Calculations on Zr2PbC MAX phase with DFT-r2SCAN yield a density of 8.92 g/cm³, an energy above competing phases of -37 meV/atom, a cohesive energy of 6.24 eV/atom and a states at Fermi level of 0.41 per eV per atom. In the lab, it shows a density of 9.2 g/cm³ (M2AX (211 MAX phase), theoretical density from lattice parameters).

Calculations on tetragonal Li2SrAg2(103) surface (I4/mmm, No. 139) with DFT-r2SCAN yield a surface energy of 0.59 J/m².

With Boltzmann equation in r2SCAN, we obtain for rhombohedral TlAgO2 (R-3m, No. 166) (remark: without scattering by electrons) a ratio of the best direction's lattice thermal conductivity to the worst's at 300 K by the Boltzmann equation in r2SCAN of 1.45, a lattice thermal conductivity in its worst direction at 300 K by the Boltzmann equation in r2SCAN of 5.58 W/(m K) and a mean lattice thermal conductivity in r2SCAN at 300 K of 6.41 W/(m K).

Calculations on rhombohedral Hf2ZrC2 (R-3m, No. 166) with DFT-r2SCAN yield a density of 10.32 g/cm³, an energy above competing phases of 45 meV/atom and a states at Fermi level of 0.50 per eV per atom.

Calculations on tetragonal Ba2HfS4 (I4/mmm, No. 139) (start: r²SCAN) with GW (G0W0 from r2SCAN) yield a calculated band gap of 2.11 eV.

With DFT-r2SCAN, we obtain for hexagonal Hf5Si3 (P63/mcm, No. 193) a density of 11.08 g/cm³, an energy above competing phases of 37 meV/atom, a cohesive energy of 6.56 eV/atom and a states at Fermi level of 0.36 per eV per atom. When it is measured, the density is 10.8 g/cm³ (D8_8, possibly stabilised by C, N, O or B impurities, X-ray density).

Calculations on orthorhombic HfV2O6 (Pbcn, No. 60) with r2SCANh yield a calculated least direct gap of 1.46 eV, a calculated band gap with spin-orbit coupling of 1.46 eV, a density of 6.87 g/cm³ and an energy above competing phases of 9 meV/atom.

With DFT-r2SCAN, we obtain for monoclinic SnV4O12 (C2, No. 5) an electronic permittivity of 3.78, a lowest optical vibration at Γ of 70 cm⁻¹ and a highest vibration at Γ, with the longitudinal shift of 1075 cm⁻¹.